Calculated properties

Within PBEsol, marcasite-type osmium diphosphide is found to have a maximum distance from Os to its first-shell neighbors of 2.376 Å.

orthorhombic OsRh3B8 (space group #38) ((001)-plane biaxial strain: -0.8%) was studied in LDA, where its maximum distance from Os to its first-shell neighbors equals 2.230 Å and its strain perpendicular to the (001) plane equals 0.398 %.

Within PBEsol, orthorhombic K2OsCl4Br2 (space group #44) (at a pressure of 1 GPa) is found to have a maximum distance from Os to its first-shell neighbors of 2.457 Å and a change in cell volume of -5.044 %.

Tl2OsCl3Br3 (space group Fmm2) was studied in PBEsol, where its maximum distance from Os to its first-shell neighbors equals 2.465 Å.